[SOGGA] Pd4CuSn in C2/m, (010) surface, 8.6 Å film: density of states within about 0.2 eV of the Fermi level = 0.466 states/eV per atom
[DFT-HSE06] HfAgZn in P4/nmm, tetragonal: calculated band gap = 0.00 eV
[DFT-HSE06] Pd₄Au₅ in Immm, orthorhombic, (001) facet, 11.9 Å slab: calculated band gap = 0.00 eV
[DFT-HSE06] Pt3Se4 in R-3m: density of states within about 0.4 eV of the Fermi level = 0.265 states/eV per atom
[DFT-r2SCAN] potassium tetrachloridoferrate(III) (KFeCl₄) in P2₁/c, monoclinic: calculated band gap = 2.13 eV
[DFT-r2SCAN] CaRhCu₄ in F4̄3m, cubic, Ag_Cu center, 1 of 16 replaced: density of states within about 0.4 eV of the Fermi level = 0.386 states/eV per atom
[DFT-HSE06] Pb₄Sn₃S₅Se₂ in Cm, monoclinic: calculated gap between filled and empty levels = 0.106 eV
[DFT (LDA)] plumbic oxide (PbO₂) in C2/m, monoclinic (remark: doubtful: it includes the strain energy of another functional's geometry): formation energy = -1.02 eV/atom; vs measured: PbO2 (rutile, P42/mnm): formation enthalpy -277 kJ/mol (298 K)
[vdW-DF3-opt2] Ca₃BiO₆ in R3̄, rhombohedral, V_Bi⁰ center (site 2 of 2), pure-element reservoirs, 40-atom supercell (remark: doubtful: it includes the strain energy of another functional's geometry): formation energy = 4.07 eV
[MS-PBEl] Hf₅AlSn₂ in C2/c, monoclinic, V_Sn⁰ center, pure-element reservoirs, 32-atom supercell (remark: doubtful: it includes the strain energy of another functional's geometry): formation energy = 3.64 eV
[DFT (LDA)] strontium hydride iodide (SrHI), Se_I center in a sheet, 1 of 8 replaced (remark: doubtful): electron affinity = 5.86 eV
[DFT-r2SCAN] Fe₂Pt₃Al in Cmmm, orthorhombic, (010) facet, 5.8 Å slab: calculated band gap = 0.00 eV
[vdW-DF3-opt1] half-Heusler TiIrAs: mean electron effective mass = 0.21 m_e
[AM05] BaPt₂Au₃ in P6/mmm, hexagonal: density of states within about 0.4 eV of the Fermi level = 0.441 states/eV per atom
[DFT-PBEsol] In₅NP₃As in Cm, monoclinic, (010) facet, 4.0 Å slab: electron affinity = 3.76 eV
[r2SCAN+SOC] Pt3Cu2In in Cmmm, (010) surface, 12.1 Å film: work function = 4.80 eV